MgS₂SeZn₂ (space group P3m1), neutral vacant magnesium site, supercell size: 24 atoms, reference: pure elements by DFT (PBEsol) => formation energy 5.26 eV
In3GaO6 (space group R3), neutral In vacancy (site 2 of 3), 40-atom cell, from the pure elements by DFT (PBE) => formation energy 7.60 eV
Al₂C₂Nb₃Ti (space group P3m1), neutral vacant niobium site (site 2 of 3), supercell size: 32 atoms, reference: pure elements by r2SCAN meta-GGA (remark: doubtful: it includes the strain energy of another functional's geometry) => formation energy 4.50 eV
SSeZr (space group P6̄m2), neutral vacant zirconium site (next to 6 S), supercell size: 24 atoms, reference: pure elements by PET-MAD-S 1.6 (machine-learned potential) (remark: doubtful: it includes the strain energy of another functional's geometry) => formation energy 6.71 eV
Bi₂GeSb₂Te₇ (space group P3m1), neutral bismuth antisite on the antimony site (site 1 of 2), supercell size: 36 atoms, reference: pure elements by DFT-LDA => formation energy -0.21 eV
C₄Hf₃Zr (space group R3̄m), neutral vacant hafnium site (site 1 of 2), supercell size: 32 atoms, reference: pure elements by PW91 (remark: doubtful: it includes the strain energy of another functional's geometry) => formation energy 9.46 eV
Zr3Sn (space group Fm-3m), neutral Zr-on-Sn antisite, 32-atom cell, Zr-rich by r²SCAN+SOC (remark: doubtful: it includes the strain energy of another functional's geometry) => formation energy 0.49 eV
Al₅As₃PSb (space group P1), neutral aluminum self-interstitial, supercell size: 30 atoms, reference: pure elements by rev-vdW-DF2 (remark: doubtful: it includes the strain energy of another functional's geometry) => formation energy 3.15 eV
trigonal Te (space group P3121), neutral Te vacancy, 27-atom cell, from the pure elements by DFT (PBE) (remark: doubtful: it includes the strain energy of another functional's geometry) => formation energy 0.30 eV [lab value: Te (P3121): vacancy formation energy 0.8 eV (single crystal, approximate, from quenched-in acceptor concentration attributed to vacancies, quenching)]
zinc tungsten oxide (space group P2/c), neutral vacant tungsten site, supercell size: 24 atoms, reference: pure elements by DFT (PBEsol) => formation energy 16.89 eV
AlN₆Sc₂Y₃ (space group P3m1), neutral yttrium antisite on the scandium site (site 2 of 2), supercell size: 36 atoms, reference: pure elements by r2SCAN meta-GGA (remark: doubtful: it includes the strain energy of another functional's geometry) => formation energy 0.55 eV
As₃Ga₂In (space group P3m1), neutral arsenic antisite on the gallium site (site 2 of 2), supercell size: 24 atoms, reference: pure elements by PET-OMat-S (machine-learned potential) => formation energy 1.61 eV
Mo₂SeTe₃ (space group P3m1), neutral selenium antisite on the molybdenum site (next to 3 Se and 3 Te), supercell size: 24 atoms, reference: pure elements by vdW-DF-cx (remark: doubtful: it includes the strain energy of another functional's geometry) => formation energy 4.06 eV
Ge₂N₈SiSn₃ (space group Pm), neutral vacant nitrogen site (site 2 of 8), supercell size: 28 atoms, reference: pure elements by PET-OMat-S (machine-learned potential) => formation energy 0.84 eV
Ca2ZnN2 (space group I4/mmm), neutral N vacancy, 25-atom cell, from the pure elements by DFT-LDA (remark: doubtful: it includes the strain energy of another functional's geometry) => formation energy 2.16 eV
AlGa₃P₄ (space group P3m1), neutral vacant phosphorus site (site 3 of 4), supercell size: 32 atoms, reference: pure elements by MACE-MPA-0 (machine-learned potential) => formation energy 2.92 eV